Computed values

compound & symmetry & functional & calculated bandgap [eV] \\
\hline
K₂Li₂Se₄Zr & C2/m, no. 12 & DFT-r2SCAN & 1.22 \\